compound, system, functional, remark, ΔH_rxn(298 K) [eV]
reaction Ni(iPr-amd)2(g) + SiH2Cl2(g) → NiSi(s) + 2 CH3CH(CH3)NCHCH3(g) + 2 CH3CN(g) + C2H2(g) + 2 H2(g) + 2 HCl(g), "iPr-amd: N,N'-diisopropylacetamidinate", ωB97M-V with measured sublimation enthalpies and rev-vdW-DF2's formation energy of the solid, this method missed its lab check, 4.82
reaction Ru(cymene)(chd)(g) + O2(g) → Ru(s) + cyclo[C(C(CH2)(CH3))CHCHC(CH3)CHCH](g) + C6H6(g) + 2 H2O(g), "chd: 1,3-cyclohexadiene, cymene: p-cymene", ωB97M(2) with measured sublimation enthalpies, the same calculation in ωB97M-V missed its lab check, -3.96
the reaction MoO2(acac)2(g) + 3 BH3(g) → Mo(s) + 2 CH2CCHCCH(g) + 3 BH2OH(g) + 3 H2O(g), acac: acetylacetonate, CCSD(T) with measured sublimation enthalpies, -, 2.44
reaction Ir(hfac)(CO)2(g) + HCOOH(g) → Ir(s) + 2 CF3CHO(g) + 4 CO(g) + 1/2 H2(g), hfac: hexafluoroacetylacetonate, CCSD(T) with measured sublimation enthalpies, -, 2.88
"deposition of solid W from gaseous W(CH₃)₆ and O₃ by W(CH₃)₆ + 12 O₃ → W + 6 CO₂ + 9 H₂ + 12 O₂, with all other species gaseous", -, ωB97M(2) with measured sublimation enthalpies, the same calculation in ωB97M-V missed its lab check, -48.50
reaction Ni(CH2CHCH2)2(g) → Ni(s) + 4/3 CH3CHCH2(g) + C2H2(g), -, ωB97M(2) with measured sublimation enthalpies, the same calculation in ωB97M-V missed its lab check, 1.82
reaction Co(tmeda)Cl2(g) + 3 SiH3N(CH3)2(g) → CoSi2(s) + tmeda(g) + 3 HN(CH3)2(g) + SiCl2(g) + 3 H2(g), tmeda: tetramethylethylenediamine, ωB97M(2) with measured sublimation enthalpies and rev-vdW-DF2's formation energy of the solid, the same calculation in ωB97M-V missed its lab check, 0.76
reaction Ti(N(CH3)2)3Cp(g) + 2 SiH3CH3(g) → TiSi2(s) + CpH(g) + HN(CH3)2(g) + 2 CH3NCH2(g) + 2 H2(g) + 2 CH4(g), -, ωB97M(2) with measured sublimation enthalpies and rev-vdW-DF2's formation energy of the solid, the same calculation in ωB97M-V missed its lab check, 1.89
reaction Rh(acac)3(g) + 69/4 O2(g) → Rh(s) + 15 CO2(g) + 21/2 H2O(g), acac: acetylacetonate, ωB97M-V with measured sublimation enthalpies, this method missed its lab check, -74.57